* CuIr$_{2}$O$_{6}$ (P4$_{2}$/mnm, no. 136), (100) facet, 6.7 Å thick: HISS (remark: doubtful: it includes the strain energy of another functional's geometry) surface energy γ 1.63 J/m^2
* In$_{4}$Ag (I4/m, no. 87): r2SCAN+SOC calculated E$_{gap}$ 0.00 eV
* TlO3Cl (R3m), (11-20) surface, 8.9 Å film: GAM (remark: doubtful: it includes the strain energy of another functional's geometry) surface energy γ 0.12 J/m^2
* In$_{3}$NiLa$_{3}$Ge$_{2}$ (P-62m, no. 189), (10-10) facet, 12.9 Å thick: r²SCAN mean nearest-neighbour distance 2.889 Å, separation of the film's two opposite outermost atomic planes 11.55 Å, minimum distance between any two atoms 2.779 Å
* ZrV$_{2}$MgO$_{6}$ (R3, no. 146), tin substitutional on vanadium (Sn$_\text{V}$) (site 1 of 2), 1-in-8 replacement: r²SCAN lattice constant a 5.206 Å, unit-cell parameter c 13.96 Å, mean dopant-site bond length (CN = 6) 2.068 Å, ΔV/V (per-atom volumes) 1.742 %
* Pd$_{3}$Ca$_{2}$Sb (P6$_{3}$/mmc, no. 194): PET-OMat-S (machine-learned potential) ΔH$_{f}$ -0.79 eV per atom
* CuAg$_{9}$ (Pmmm, no. 47), (110) facet, 4.6 Å thick: GGA-PBEsol surface energy γ 1.04 J/m^2
* Zr$_{3}$PTe$_{14}$ (Cm, no. 8), intermediate pair configuration: r2SCAN+D3(BJ) shortest P–P distance 3.787 Å
* AuNiLa$_{2}$Mg$_{4}$ (Amm2, no. 38): r²SCAN lattice constant a 8.177 Å, lattice parameter b 4.481 Å, unit-cell parameter c 10.31 Å, theoretical density 5.543 g/cm3, mean nearest-neighbour distance 2.788 Å, minimum distance between any two atoms 2.721 Å
* WTa (Fd-3m, no. 227), (311) facet, 3.9 Å thick: GGA-PBEsol surface energy γ 3.50 J/m^2
* CoRhRu (I4mm, no. 107), (110) facet, 9.3 Å thick: HISS average DOS within approximately ±0.2 eV of the Fermi level 0.396 states/eV per atom, spin polarization P close to the Fermi level -32.14 %
* WV (Cmmm, no. 65), (100) facet, 7.7 Å thick: SevenNet-0 (machine-learned potential) surface energy γ 4.60 J/m^2
* AlAuCa (P4/nmm, no. 129), (100) facet, 10.7 Å thick: PET-OMAD-S (machine-learned potential) surface energy γ 0.95 J/m^2
* wurtzite CdS (P63mc), Ge substituting for Cd, 1 in 18: GGA-PBEsol calculated max. energy gap near E$_{F}$ 0.668 eV, calculated energy of the lowest unoccupied state relative to the highest occupied state 0.668 eV; vs experiment: undoped CdS (hexagonal, P63mc): band gap 2.42 eV
* Pt7Sn3 (C2/m), (100) surface, 7.6 Å film: GGA-PBEsol calculated E$_{gap}$ 0.00 eV
* Ga$_{2}$InAg$_{8}$ (Cm, no. 8): r²SCAN calculated E$_{gap}$ 0.00 eV